CoF3Sn3 (Im-3, no. 204), element: Sn by r2SCAN+rVV10, harmonic => one-dimensional root-mean-square displacement of tin at 298 K from r2SCAN 0.084 Å
Ni2O9Zn5 (I4_1/acd, no. 142) by r2SCAN+U => incompressibility 168 GPa
C3Nb2Ti (P-3m1, no. 164), spin-orbit: if heavy by linear response in r2SCAN => electron-phonon interaction constant λ 0.72
Mo4Nb2O17 (P-1, no. 2) by r²SCAN => density 4.35 g/cm^3, formation energy with respect to competing phases 8 meV per atom, cohesive energy (E_coh) 5.95 eV atom⁻¹
KBiS2 (R-3m) by r2SCAN+rVV10 => modulus of rigidity 27 GPa, E-modulus 67 GPa
HgInPSe (R3m, no. 160) by r2SCAN+rVV10 => modulus of rigidity 23 GPa, E-modulus 61 GPa
AlSnSr (P3m1, no. 156) by linear response in r2SCAN => λ_ep (r2SCAN) 0.64
Hf6InSb (Pm-3), (211) surface by r²SCAN => work function 3.7 eV
AgNbO6W (F-43m, no. 216) by r2SCAN+U => density 6.80 g/cm^3, formation energy with respect to competing phases 47 meV per atom
Cs4K2O7Ti2 (P2_1/c, no. 14) by HSE => theoretical minimum vertical gap between the valence and conduction bands 5.03 eV, theoretical band gap including spin-orbit coupling 5.03 eV
Fe2Ga3N5 (Imm2, no. 44) by HSE => theoretical minimum vertical gap between the valence and conduction bands 3.13 eV, theoretical band gap including spin-orbit coupling 2.42 eV
HfPtRuSnTeZr (Pmm2, no. 25) by r²SCAN => E_form -0.9 eV atom⁻¹
Ga3Mo2S7 (P-6) by TASK => theoretical direct–fundamental bandgap difference (TASK) 0.38 eV
La4O24Pb4Ti7 (P-3, no. 147), (10-12) facet by r²SCAN => surface energy per unit area 1.0 J m-2
CuIn7Se10 (P1, no. 1) by r²SCAN => density 5.09 g/cm^3, formation energy with respect to competing phases 39 meV per atom, cohesive energy (E_coh) 3.18 eV atom⁻¹
Ba2I2O (Ibam, no. 72) by Meep, on r2SCAN+rVV10 with the gap of HSE06 => extinction ratio of the wire grid at 193 nm 23.4 dB, TM transmittance of the wire-grid polarizer at 193 nm 22 %
Br3Cl3INb3Te (Cm, no. 8) by DD-r2SCANH with spin-orbit coupling => theoretical band gap E_g 1.7 eV
C5Cl4Hf7 (P-3m1, no. 164) by r²SCAN => E_form -1.4 eV atom⁻¹
CaCuPt2O6 (Immm) by r2SCAN+U => largest site-resolved magnetic moment 0.68 μ_B, μ_0M 0.00 T, energy by which FM order is favored over the best competing order -12 meV per magnetic atom
Ag3Cd3Cu3S12Sb4 (R3, no. 146), temperature: 300 by Boltzmann equation in r2SCAN => avg. lattice thermal conductivity (LTC) at 300 K with the r2SCAN meta-GGA 0.98 W m-1 K-1, lowest principal lattice thermal conductivity at 300 K from the phonon Boltzmann equation with r2SCAN force constants 0.97 W m-1 K-1, highest-to-lowest directional ratio of lattice thermal conductivity κ_l at 300 K obtained by solving the BTE with r2SCAN force constants 1.03, mean relative spectral width of the phonon modes at 300 K from Boltzmann transport theory at the r²SCAN level 3.31 %, proportion of κ_L due to wave-like phonon tunnelling at 300 K (Boltzmann equation, r2SCAN) 17.77 %
CuPr2Sn4 (Pnma, no. 62), wavelength: 633, thickness: 10 by PBEsol, for the best-conducting or the mean polarisation => lowest plasmon energy for the most conductive or the average polarisation 13.19 eV
Be3Ni (Pmma, no. 51) by r²SCAN => density 4.27 g/cm^3, formation energy with respect to competing phases 9 meV per atom, cohesive energy (E_coh) 4.30 eV atom⁻¹, DOS(E_F) 0.21 per eV per atom
ordered Na0.5Li0.5BeAs (P4/nmm, no. 129) by r²SCAN => net spin moment 0.0 μB per atom
GaNOZn (P3m1, no. 156) by r²SCAN => mean atomic volume 12 Å3/atom
Al3F12LiN2O2 (R-3m, no. 166) by r2SCAN+rVV10 => density 2.69 g/cm^3, formation energy with respect to competing phases 8 meV per atom, cohesive energy (E_coh) 4.76 eV atom⁻¹
Ag2CuTaTe4 (P-42m, no. 111), temperature: 600, bands: hse06, carriers: holes, doping: 19 by perturbation theory (r2SCAN) => clamped-ion permittivity ε_∞ used for AMSET transport calculations 7.0
Na5NbP4Sr (Cmc2_1, no. 36), temperature: 900, bands: hse06, carriers: holes, doping: 19 by strained cells' levels (r2SCAN, without spin-orbit coupling) => valence-band deformation potential 2.1 eV
Sb4TeSe5 (R3m) by r2SCAN+rVV10 => incompressibility 34 GPa
3R-CuO2Y by r²SCAN => E_form -2.6 eV atom⁻¹
B32Mg8Os3Ru5 (Pm, no. 6) by Meep, on r2SCAN => extinction ratio of the wire grid at 248 nm 38.8 dB, TM transmittance of the wire-grid polarizer at 248 nm 42 %
chalcopyrite CuInSe2 (I-42d) by HSE => theoretical band gap E_g 0.8 eV; vs lab value: band gap 1.02 eV (chalcopyrite, 300 K)
Se3Te2Y4 (P-3m1, no. 164), spin-orbit: if heavy by the Boltzmann equation for a metal (on r2SCAN's electron-phonon coupling, with PBEsol's spin-orbit correction) => intrinsic (phonon-limited) resistivity ρ_e-ph at T = 300 K (r²SCAN plus SOC correction, if any) 181.57 uOhm cm, ρ_el-ph (T = 300 K, lowest-resistivity direction) 122.70 uOhm cm, ratio of the largest to the smallest principal resistivity 36.50, electron mean free path λ at 300 K (r2SCAN, with any SOC correction) 3.3 nm, Drude relaxation time at 300 K (r2SCAN, with any spin-orbit correction) 5.7 fs, ρ(300 K) for 8 nm × 8 nm wire (r2SCAN, SOC-corrected where applicable) 151.8 uOhm cm